Compound & Symmetry & Theory & Remark & Cu$_2$CdSnTe$_4$–Cu$_2$CdSnS$_4$ mixing energy (I$\bar{4}$2m endmembers as reference) [meV per atom] \\
\hline
Cu2CdSnTe3S & Cm & HSE06 & doubtful: it includes the strain energy of another functional's geometry & 20.77 \\